Simulation summary

Compound; System; Functional; Remark; Result
(101) surface of α-cristobalite SiO2 with 4.9 OCH3 groups per nm²; "band of the O-C stretch of CH3 bonded to O (mixed with the Si-O stretch of O bonded to C and Si; 8 modes per cell), supercell cross-section 1.6 nm²"; DFT-PBEsol; -; mean length of the bonds involved in the stretch 1.422 Å
bare α-Al2O3(0001); "surface Al atom (bonded to 3 O, and to O of the adsorbate; 0.3 Å above the adsorbate-free surface's top heavy atom) beside intact adsorbed WOCl4, coverage 0.73 per nm²"; PBEsol ΔSCF on r²SCAN+rVV10 geometries; "its lab check passed, but had no case like this; partly dissociated, with a bond stretched by over 18%; at best metastable, as a reacted form is lower; a bond of the surface opens"; Al 2p3/2 binding energy shift relative to the substrate peak 0.16 eV
clean Ru(10-10) surface after uptake of 13.1 N atoms/nm²; 0.92 nm^2 surface supercell; r²SCAN+rVV10; "a rebuilt layer, which a real surface needn't reach; r2SCAN+rVV10's magnetism here may be an artefact"; "avg. Bader partial charge prior to modification, surface Ru binding 3 added N -0.04 e; Q_Bader (mean, after modification) of surface Ru bonded to 3 added N 0.77 e; average backbond length to Ru before the modification for surface Ru bound to 3 of the added N (intact backbonds only) 2.631 Å; avg. Ru-Ru back bond length, modified surface, intact bonds, surface Ru with 3 added N 2.814 Å"
bare WC(0001), ending in W; ordered monolayer of the phosphonic acid C18H39O3P (R-PO(OH)2 → RPO3H* + ½ H2, R = octadecyl), 4.55 × 10¹⁴ molecules/cm², 1 per cell; optB88-vdW on rev-vdW-DF2 geometries; not checked against measurements; reaction energy per molecule relative to the uncoated surface and gas-phase molecules (negative = favorable) -5.12 eV